Within harmonic transition-state theory on RPBE//rev-vdW-DF2, the reaction SiBrCl2* → SiCl2* + Br* on Si-terminated TiSi(210) (axes b < c < a) is found to have a decadic logarithm of the forward rate coefficient in s⁻¹ at 200 °C of 11.9, a decadic logarithm of the forward rate coefficient in s⁻¹ at 300 °C of 12.0, a decadic logarithm of the forward rate coefficient in s⁻¹ at 400 °C of 12.1 and a log10 of the reverse rate constant in s⁻¹ at 300 °C, per site at unit coverages of 11.6. Within r²SCAN with semicore states, an O atom (bonded to 2 In and 1 Ga at 1.85 to 2.12 Å) in amorphous indium-gallium oxide (3:1 In:Ga) (quenched structure 2, no defects) (remark: such values missed their lab check; a learned potential made the glass) is found to have a ¹⁷O C_Q of 4.52 MHz. the oxidation of the Ge–Si linkage in the SiGe model compound Ge(GeH3)2(OH)–SiH3 with AcOOH in H2O (stepwise oxidative pathway, 1 M etchant, 3 added explicit waters) was studied in LC-ωPBE-D3(BJ)/SMD//B3LYP-D4 (remark: this method missed its lab check), where its G_rel of the reactant complex (RC) at 25 °C, with the infinitely separated reactants set to zero equals 13.0 kJ mol⁻¹, its intermediate Gibbs free energy w.r.t. reactants at infinite separation (unbroken bond, 25 °C) equals 60.5 kJ mol⁻¹, its Gibbs energy of the second transition state relative to the separated reactants (Ge-O forms, Ge-Si breaks and O-O breaks, 25 °C) equals 87.3 kJ/mol and its relative free energy of the product complex (PC) at 25 °C, with the sum of the isolated reactants set to zero equals -428.0 kJ mol⁻¹. Within r2SCAN, rhombohedral lithium metaniobate [R3c, no. 161] (structure type LiNbO3, shear plane (0001), shear direction [1-100], other σij = 0) is found to have a length of the most stretched Nb–O bond at 14% shear strain of 2.488 Å, a length of the most stretched Nb–O bond at 15% shear strain of 2.518 Å, a length of the most stretched Nb–O bond at 15.8% shear strain of 2.543 Å, a length of the most stretched Nb–O bond at 16.6% shear strain of 2.572 Å and a length of the most stretched Nb–O bond at 17.5% shear strain of 2.602 Å. a single interstitial Ge atom in a-Si3N4 (ensemble mean over amorphous models, lowest-energy site in each) was studied in r²SCAN+rVV10 on r²SCAN geometries (remark: not checked against measurements; a learned potential made the glass; the guest binds to a flaw of the glass in some cells), where its (2+/0) charge transition level above the VBM equals 1.24 eV. Within r2SCAN, interstitial H in amorphous In-Ga-Zn oxide (In:Ga:Zn = 2:1:2) (charge +1, as a hydroxyl whose O is bonded to In at 2.16 Å, In at 2.31 Å, with the next O 2.67 Å from H) (remark: a learned potential made the glass; this method's wavenumbers just missed their lab check) is found to have an O-H stretching vibration wavenumber without anharmonic correction of 3703 cm^-1, an interatomic distance of the O–H bond of 0.969 Å and a Bader charge of H of 0.56 e. Within transition-state theory on PBE0-D3(BJ) with Lindemann falloff, the gas-phase reaction cyclo[CH2CH2CH2CHCH] → CpH + H2 (remark: the same calculation in ωB97M-V missed its lab check on main-group rates) is found to have a log10 of the rate constant in s⁻¹ at 300 °C in 100 Pa of N2 of -8.5. The reaction HfCl4 → HfCl3* + Cl* at a full inhibitor layer of trimethylamine (bound by NMe3 → C3H8N* + ½ H2; 3.2 per nm²) on bare Ru(0001) (1.57 nm² cell, gas at 10 Pa) was studied in transition-state theory on optB88-vdW//r²SCAN+rVV10 (remark: not checked against measurements; from a constrained structure, not a true saddle; the inhibitors move aside, over an unknown barrier; the top may be a constrained point on the way into the layer; with estimated vibrations), where its Arrhenius activation energy of the reaction from the adsorbed state at 250 °C equals 0.21 eV, its log10 of the surface reaction rate constant relative to the adsorbed state, k in s⁻¹, T = 250 °C equals 10.1, its log10(k_rev/s⁻¹) at 250 °C equals -0.1 and its log10 of the reaction probability at 250 °C equals -1.9.